DFT results

- Li$_8$Bi$_2$O$_7$ in #8: HSE06 computed energy gap 3.93 eV
- spinel ZnCr$_2$S$_4$ in #227: r²SCAN+rVV10 computed energy gap 0.88 eV
- ScGaAl2O6 in R3: HSE06 computed energy gap 6.57 eV
- Be$_3$OF$_4$ in #10: HSE06 computed energy gap 10.11 eV
- MgAl$_2$Se$_4$ in #156: HSE06 computed energy gap 0.52 eV
- Pb$_2$ZnF$_6$ in #14: HSE06 computed energy gap 6.09 eV
- Fe$_7$V$_3$O$_{16}$ in #8: r²SCAN+U computed energy gap 0.81 eV
- Br4I2PdTl2 in I4/mmm: r²SCAN+rVV10 computed energy gap 0.36 eV